Calculated properties

Q: What does DFT (r2SCAN) give for cubic MgNiTe (F-43m, no. 216)?
A: The magnetization M is 0.00 μB per atom.

Q: What does r2SCAN+rVV10 give for a triclinic PbSiF6(012) slab (P-1, no. 2)?
A: The surface energy σ is 0.44 J m-2.